DFT results

## Ti substituting for W in amorphous Ni55W45, unweighted average over sites
RPBE on r2SCAN geometries results
remark: the same calculation in r2SCAN missed its lab check; a learned potential made the glass; only 1 site gave a value; sites were chosen for an easy hop of the host's atom
vacancy-hop activation energy relative to W self-diffusion (migration barrier difference minus binding energy): -0.64 eV